praseodymium silver silicide Pr2AgSi3 [P6/mmm] / r2SCAN meta-GGA / middle principal plasma frequency normalised by the highest 1 / solar absorptance αs (flat surface) 50 % / daylight transmittance at a film thickness of 10 nm 27 % / plasmonic figure of merit −ε′/ε″ at 300 nm 0.149 / spectral reflectance at 300 nm 48 % / reflectance contrast between polarisations at 300 nm 14 points
Hf5TaFe6 intermetallic [Cmmm] / r2SCAN meta-GGA / middle principal plasma frequency normalised by the highest 0.97 / solar absorptance αs (flat surface) 46 % / daylight transmittance at a film thickness of 10 nm 21.7 % / plasmonic figure of merit −ε′/ε″ at 555 nm 0.00 / spectral reflectance at 555 nm 49 % / reflectance contrast between polarisations at 555 nm 0 points